1. ScGa$_2$AlN$_4$ (No. 25): r2SCAN (remark: without LO-TO splitting) highest Γ-point phonon frequency 732 cm-1
2. LiFeF$_4$ (No. 65), +0.8% [100] uniaxial strain: HSE06 magnetization M 0.00 μ_B/atom
3. A15 Cr$_3$Ge, -1% (001) biaxial strain: PBEsol volume per atom 11.4 Å³/atom
4. Bi$_2$TaNbO$_8$ (No. 3): SevenNet-0+D3(BJ) (machine-learned potential) volume per atom 13.5 Å³/atom
5. Ga2Al5N7 (R3m): PBEsol enthalpy of formation -1.20 eV per atom
6. TiNi$_4$Ga (No. 65), lattice fixed to that of ScNi$_4$Ga: HSEsol theoretical E$_g$ 0.00 eV
7. L12 TaRh$_3$: PET-OMAD-S (machine-learned potential) lowest optical-branch frequency at the BZ center (negative for an imaginary mode) 132.8 cm-1
8. ZnSiN$_2$ (No. 160), pressurized to 5 GPa: HSE06 theoretical smallest valence-to-conduction band gap at the same k-point 2.169 eV
9. Rb$_3$KH$_4$ (No. 221): r²SCAN+D3(BJ) enthalpy of formation -0.29 eV per atom
10. Al4GeO8 (C2/m), +2% uniaxial strain along [100], other dimensions held: PBEsol lowest optical-branch frequency at the BZ center (negative for an imaginary mode) 164.8 cm-1, average ε$_∞$ 3.268, long-wavelength index of refraction (isotropic average) 1.808
11. MgHg$_2$ZnTe$_4$ (No. 156): v2-sregTM harmonic mean of the directional hole effective masses 0.131 m_e
12. Rb2MgSiTe4 (I-42m): mBJ harmonic mean of the directional hole effective masses 1.322 m_e
13. PbSn$_3$Te$_2$Se$_2$ (No. 65): LDA enthalpy of formation -0.31 eV per atom
14. HfSn$_2$O$_6$ (No. 162), uniaxial ε_[0001] = +2.4%, ε$_⊥$ = 0: LDA theoretical smallest valence-to-conduction band gap at the same k-point 2.819 eV
15. VPd2Cu (P4/mmm): r2SCAN (remark: without LO-TO splitting) highest Γ-point phonon frequency 265 cm-1
16. NaLiO (No. 216): LDA lowest optical-branch frequency at the BZ center (negative for an imaginary mode) 312.2 cm-1
17. Mg$_3$Cd$_2$ZnSe$_6$ (No. 115): r2SCAN harmonic mean of the directional hole effective masses 0.436 m_e
18. ZnGa$_2$S$_2$Te$_2$ (No. 1): PBEsol average ε$_∞$ 8.725, long-wavelength index of refraction (isotropic average) 2.954
19. Fe (No. 225), pressurized to 7.5 GPa: TPSS (remark: doubtful) density of states N(E) averaged over approximately E$_F$ ± 0.2 eV 1.589 states/eV per atom, ⟨v$_F$⟩ 3.812 10⁵ m/s
20. PdSnBi2 (Cmmm): PBEsol+DMFT largest long-lived d-shell local moment in the paramagnetic state 0.010 μ_B, instantaneous d-shell moment (maximum over sites) 0.683 μ_B, quasiparticle mass enhancement 1.004
21. W8Pd (I4/mmm): PET-MAD-S 1.6 (machine-learned potential) polycrystalline shear modulus in the Voigt-Reuss-Hill approximation 110.2 GPa, E$_{VRH}$ 288.2 GPa, single-crystal elastic constant C11 368.0 GPa, single-crystal elastic constant C12 203.5 GPa, single-crystal elastic constant C13 170.5 GPa, single-crystal elastic constant C33 429.8 GPa
22. In$_5$AlSb$_6$ (No. 115): PET-OMat-S (machine-learned potential) volume per atom 35.4 Å³/atom
23. ScHfSn (No. 129): SOGGA enthalpy of formation -0.57 eV per atom
24. ZrRh$_2$Pd (No. 123), lattice fixed to that of TiRh$_2$Pd: PBEsol density of states N(E) averaged over approximately E$_F$ ± 0.2 eV 0.798 states/eV per atom, ⟨v$_F$⟩ 4.267 10⁵ m/s, free-carrier plasma energy averaged over all directions 5.866 eV, unscreened plasma energy in the basal plane 5.949 eV, Drude ħω_p (c-axis component) 5.695 eV, directionally averaged resistivity–mean free path product 7.626 10⁻¹⁶ Ω m²